Computed values

compound; theory; result
Si–Si in GaN; VASP (PBE+U); "energy of the defect level above the VB edge 1.107 eV; PL emission energy 1.88 eV; electron capture coefficient (radiative) 1.48 10⁻¹³ cm³/s"
700-nm-thick Ca-containing Ga14In22N36 with a background doping of 1 × 10¹⁷ cm⁻³; VASP (PBE+U); "energy of the defect level above the VB edge 0.4379 eV; decimal logarithm of the non-radiative Shockley–Read–Hall lifetime -8.84 s; Voc 0.890 V; PCE 7.52 %; log10 of the dark current density -15.2 A/cm²"
Mg in Al25Ga6In5N36; VASP (PBE+U); "energy of the defect level above the VB edge 0.4860 eV; common logarithm of the hole capture coefficient Ch -5.34 cm³/s; PL emission energy 2.79 eV; electron capture coefficient (radiative) 0.378 10⁻¹³ cm³/s"
Ga32In4N36 with the Li–O pair defect; VASP (PBE+U); "energy of the defect level above the VB edge 0.7875 eV; h⁺ capture barrier 0.0328 eV; deep-level transient spectroscopy (DLTS) peak temperature 321 K; electron capture coefficient (radiative) 0.126 10⁻¹³ cm³/s"
Ga30In6N36 with the C–Ge pair defect; VASP (HSE06 on PBE+U geometries); "energy of the defect level above the VB edge 0.4325 eV; h⁺ capture barrier 0.00807 eV; PL emission energy 1.83 eV; electron capture coefficient (radiative) 2.56 10⁻¹³ cm³/s"
As point defect in the Ga30In6N36 host; VASP (PBE); "energy of the defect level above the VB edge 0.1451 eV; h⁺ capture barrier 0.00150 eV; PL emission energy 2.31 eV; electron capture coefficient (radiative) 5.53 10⁻¹³ cm³/s"
Na–S in AlN; VASP (PBE+U); "energy of the defect level above the VB edge 1.811 eV; common logarithm of the hole capture coefficient Ch -11.5 cm³/s; deep-level transient spectroscopy (DLTS) peak temperature 989 K; electron capture coefficient (radiative) 0.174 10⁻¹³ cm³/s"
C point defect in the Al8Ga28N36 host; HSE06 with charge correction, and PBE+U band edges corrected to HSE06; energy of the defect level above the VB edge 1.110 eV
Al17Ga19N36 with the Li–O pair defect; VASP (PBE+U); "energy of the defect level above the VB edge 1.157 eV; h⁺ capture barrier 0.149 eV; deep-level transient spectroscopy (DLTS) peak temperature 499 K; PL emission energy 2.46 eV"
beryllium in Ga17In19N36 of thickness 4 nm; HSE06 with charge correction, with the valence edge from PBE+U shifted to HSE06; energy of the defect level above the VB edge 0.7980 eV
C in Al4Ga32N36; VASP (PBE); "energy of the defect level above the VB edge 0.4737 eV; h⁺ capture barrier 0.104 eV; deep-level transient spectroscopy (DLTS) peak temperature 208 K; PL emission energy 2.86 eV"
Li–O in 4 nm of Ga24In12N36; HSE06 with charge correction, with the valence edge from PBE+U shifted to HSE06; energy of the defect level above the VB edge 0.6968 eV
Be point defect in the Al28Ga8N36 host; VASP (PBE+U); "energy of the defect level above the VB edge 1.039 eV; common logarithm of the hole capture coefficient Ch -4.97 cm³/s; PL emission energy 2.88 eV; electron capture coefficient (radiative) 0.188 10⁻¹³ cm³/s"
Al4Ga32N36 with the C–Ge pair defect; VASP (PBE+U); "energy of the defect level above the VB edge 0.2993 eV; h⁺ capture barrier 0.00131 eV; deep-level transient spectroscopy (DLTS) peak temperature 138 K; PL emission energy 2.86 eV"
600-nm-thick Sr-containing Ga19In17N36 with a background doping of 1 × 10¹⁷ cm⁻³; HSE06 with charge correction, band edges from PBE+U corrected to HSE06; energy of the defect level above the VB edge 0.7970 eV
250-nm-thick Ca-containing Ga18In18N36 with a background doping of 1 × 10¹⁷ cm⁻³; HSE06 with charge correction, band edges from PBE+U corrected to HSE06; energy of the defect level above the VB edge 0.5292 eV
Al6Ga30N36 with the C–Si pair defect; VASP (HSE06 on PBE+U geometries); "energy of the defect level above the VB edge 0.4857 eV; h⁺ capture barrier 0.000566 eV; PL emission energy 2.68 eV; electron capture coefficient (radiative) 3.64 10⁻¹³ cm³/s"
C point defect in the Al13Ga23N36 host; VASP (PBE+U); "energy of the defect level above the VB edge 1.157 eV; deep-level transient spectroscopy (DLTS) peak temperature 558 K; PL emission energy 2.45 eV; electron capture coefficient (radiative) 0.397 10⁻¹³ cm³/s"
AlN with the Li–O pair defect; VASP (PBE+U); "energy of the defect level above the VB edge 1.341 eV; common logarithm of the hole capture coefficient Ch -6.40 cm³/s; deep-level transient spectroscopy (DLTS) peak temperature 578 K; electron capture coefficient (radiative) 0.198 10⁻¹³ cm³/s"
sodium–oxygen complex in 30 nm thick Ga20In16N36; VASP (PBE+U); "energy of the defect level above the VB edge 0.8441 eV; classical barrier for electron capture 0.177 eV; decimal logarithm of the non-radiative Shockley–Read–Hall lifetime -7.52 s"
Ca–O in Al16Ga18In2N36; HSE06 with charge correction, and PBE+U band edges corrected to HSE06; "energy of the defect level above the VB edge 0.5598 eV; PL emission energy 2.88 eV"
Na–O in 400 nm of Ga15In21N36, doped to 1e17 cm⁻³; VASP (PBE+U); "energy of the defect level above the VB edge 0.8895 eV; decimal logarithm of the non-radiative Shockley–Read–Hall lifetime -9.04 s; Voc 0.925 V"
Ca defect in 3e16 cm⁻³ doped Ga21In15N36 of thickness 250 nm; HSE06 with charge correction, band edges from PBE+U shifted to HSE06; energy of the defect level above the VB edge 0.4775 eV
calcium in Ga26In10N36 of thickness 10 nm; VASP (PBE+U); "energy of the defect level above the VB edge 0.5207 eV; decimal logarithm of the non-radiative Shockley–Read–Hall lifetime -3.90 s; log₁₀ IQE at 10 A/cm² 1.93 %"
GaN with the Na–S pair defect; VASP (PBE+U); "energy of the defect level above the VB edge 1.308 eV; h⁺ capture barrier 0.530 eV; common logarithm of the hole capture coefficient Ch -9.96 cm³/s; PL emission energy 1.57 eV"
Sr point defect in the Al26Ga10N36 host; HSE06 with charge correction, and PBE+U band edges corrected to HSE06; energy of the defect level above the VB edge 1.389 eV
Ba in 25 nm of Ga24In12N36; VASP (PBE+U); "energy of the defect level above the VB edge 0.9872 eV; classical barrier for electron capture 0.228 eV; decimal logarithm of the non-radiative Shockley–Read–Hall lifetime -7.19 s; IQE (1000 A/cm²) 57.4 %"
barium in Ga22In14N36 of thickness 4 nm; VASP (HSE06 on PBE+U geometries); "energy of the defect level above the VB edge 1.104 eV; decimal logarithm of the non-radiative Shockley–Read–Hall lifetime -9.39 s; IQE (1000 A/cm²) 2.76 %"
Zn point defect in the Al24Ga12N36 host; HSE06 with charge correction, and PBE+U band edges corrected to HSE06; energy of the defect level above the VB edge 0.7935 eV
Mg point defect in the Al22Ga8In6N36 host; VASP (PBE+U); "energy of the defect level above the VB edge 0.3839 eV; common logarithm of the hole capture coefficient Ch -5.48 cm³/s; PL emission energy 2.52 eV; electron capture coefficient (radiative) 0.348 10⁻¹³ cm³/s"
C–Si in Al27Ga9N36; VASP (PBE+U); "energy of the defect level above the VB edge 0.7632 eV; h⁺ capture barrier 0.0468 eV; deep-level transient spectroscopy (DLTS) peak temperature 387 K; electron capture coefficient (radiative) 3.09 10⁻¹³ cm³/s"
C point defect in the Al7Ga29N36 host; HSE06 with charge correction, and PBE+U band edges corrected to HSE06; "energy of the defect level above the VB edge 1.089 eV; PL emission energy 2.15 eV"